Simulation summary

compound & method & distance to the nearest Al atom (at the easiest hop's saddle) [Å] & height above the clean surface's outermost atom (at the easiest hop's saddle) [Å] & magnitude of its Hirshfeld spin moment (at the easiest hop's saddle) [μB] \\
\hline
single Pt atom adsorbed on Al(111) at a biaxial strain of −1.5% & r2SCAN+rVV10 & 2.33 & 1.54 & 0.00 \\